isolated slab with 4 metal-atom layers built from bulk P21/c HfO2 in the (-111) orientation, unpassivated by r2SCAN on r2SCAN+rVV10 geometries (remark: not checked against measurements) -> γ_surf (mean of both faces) 1.26 J/m^2, E − E(bulk monoclinic P21/c) 428.5 meV per cation, abs(E_vac(top face) − E_vac(bottom face)) 0.00 eV
cubic W [Im-3m], crystal surface cut parallel to the (3 2 -1) plane, stepped surface with (110) terraces, unreconstructed by RPBE on rescaled PBEsol geometries (remark: not checked against measurements) -> γ_surf 3.34 J/m^2
free-standing (001) slab of nonpolar orthorhombic (Pbcn) Hf0.5Zr0.5O2 with 6 cation layers, indexing cell: 5.0 × 5.7 × 5.2 Å, cation order: alternating Hf/Zr planes, H2O coverage: 2 per 28 Å² cell on each face by HSE06 on r2SCAN+rVV10 geometries (remark: the same calculation in r2SCAN+rVV10 missed its lab check) -> γ_surf (mean of both faces, relative to the crystal and free H2O at 0 K) -0.14 J/m^2, average adsorption energy E_ads per H2O molecule, referenced to the clean slab (negative if favourable) -1.516 eV
a free-standing (110) film of 5 cation layers cut from polar orthorhombic (Pca21) ZrO2, polar axis c, bare by HSE06 on r2SCAN+rVV10 geometries (remark: not checked against measurements) -> γ_surf (mean of both faces) 1.63 J/m^2, E − E(bulk monoclinic P21/c) 818.1 meV per cation, relative energy of the parent bulk polymorph, referenced to bulk monoclinic P21/c 62.7 meV per cation, abs(E_vac(top face) − E_vac(bottom face)) 0.13 eV
MoSi2(310) surface, C11b structure, unreconstructed, vicinal to (110) by DFT (PBEsol) (remark: not checked against measurements) -> γ_surf 2.79 J/m^2
free-standing fluorite (Fm-3m) CeO2(110) slab with 8 cation layers, biaxially strained by -2%, no adsorbates by HSE06 on r2SCAN+rVV10 geometries (remark: not checked against measurements) -> γ_surf (mean of both faces, relative to the equally strained crystal) 1.16 J/m^2, energy relative to the bulk cubic (fluorite, Fm-3m) phase without strain 374.5 meV per cation, energy of the equally strained crystal that it was cut from relative to the bulk cubic (fluorite, Fm-3m) phase without strain 13.8 meV per cation, abs(E_vac(top face) − E_vac(bottom face)) 0.00 eV
TiN [Fm-3m], (553) surface, unreconstructed, vicinal to N-ended (111), lowest-energy edge termination in PBEsol at midway chemical potentials, whose least coordinated atom is N with 3 neighbours, with 0.67 fewer N atoms per period than the crystal and its terraces would have by r2SCAN+rVV10 on rescaled PBEsol geometries (remark: not checked against measurements; a single point with large forces left, so relaxing it would change the energy) -> γ_surf (chemical potentials midway between the pure elements' limits) 3.33 J/m^2
a free-standing (100) film of 6 cation layers cut from rutile (P42/mnm) TiO2, 2×2 cell, with 3 H2O taken up on each face per 54 Å² cell by LDA on r2SCAN+rVV10 geometries (remark: the same calculation in r2SCAN+rVV10 missed its lab check) -> γ_surf (mean of both faces, relative to the crystal and free H2O at 0 K) -0.25 J/m^2, average adsorption energy E_ads per H2O molecule, referenced to the clean slab (negative if favourable) -1.490 eV